Simulation summary

## La-Sc compound LaSc (P4/mmm)
GGA-PBEsol results
remark: without LO-TO splitting
highest zone-center phonon frequency: 165 cm-1

## Mo-Mn-Fe compound Mo2MnFe (P4/mmm)
MACE-MPA-0 (machine-learned potential) results
remark: without LO-TO splitting
highest zone-center phonon frequency: 192 cm-1

## TiNbC2 (titanium niobium carbide) (P4/mmm)
r2SCAN+rVV10 results
remark: without LO-TO splitting
highest zone-center phonon frequency: 624 cm-1

## cubic SrF2 (Fm-3m), -2% biaxial strain in the (110) plane
GGA-PBEsol results
remark: without LO-TO splitting
highest zone-center phonon frequency: 305 cm-1
observed: unstrained SrF2 (fluorite, Fm-3m): highest zone-centre phonon 383 cm⁻¹ (300 K)

## ordered Si0.5Ge0.25Sn0.25 (P-4m2), +2.4% biaxial strain in the (001) plane
PET-OMat-S (machine-learned potential) results
remark: without LO-TO splitting
highest zone-center phonon frequency: 351 cm-1

## ordered GaP0.5Sb0.5 (P-4m2), +3% biaxial strain in the (001) plane
r²SCAN results
remark: without LO-TO splitting
highest zone-center phonon frequency: 312 cm-1

## Ca4PBiO (I4mm)
PET-MAD-S 1.6 (machine-learned potential) results
remark: without LO-TO splitting
highest zone-center phonon frequency: 385 cm-1

## NbSiO4 (Cmmm)
GGA-PBE results
remark: without LO-TO splitting
highest zone-center phonon frequency: 843 cm-1

## InGaSeTe (Fmmm)
GGA-PBEsol results
remark: without LO-TO splitting
highest zone-center phonon frequency: 248 cm-1

## SnSiO4 (Cmmm), -1.5% biaxial strain in the (001) plane, other dimensions held
LDA results
remark: without LO-TO splitting
highest zone-center phonon frequency: 883 cm-1

## tantalum carbide (TaC) (P-6m2), on the lattice of MoC
PET-MAD-S 1.6 (machine-learned potential) results
remark: without LO-TO splitting
highest zone-center phonon frequency: 568 cm-1

## K4CdAsP (R3m)
GGA-PBEsol results
remark: without LO-TO splitting
highest zone-center phonon frequency: 334 cm-1

## Cu2AsCl (P3m1)
GGA-PBE results
remark: without LO-TO splitting
highest zone-center phonon frequency: 277 cm-1

## LiBiO2 (lithium bismuth oxide) (P4mm), +4.5% biaxial strain in the (100) plane, other dimensions held
PBE+D3(BJ) results
remark: without LO-TO splitting
highest zone-center phonon frequency: 443 cm-1

## tin disulfide (SnS2), 2D sheet
GGA-PBE results
remark: without LO-TO splitting
highest zone-center phonon frequency: 346 cm-1

## zinc metastannate (ZnSnO3) (P2/c)
MACE-MPA-0+D3(BJ) (machine-learned potential) results
remark: without LO-TO splitting
highest zone-center phonon frequency: 631 cm-1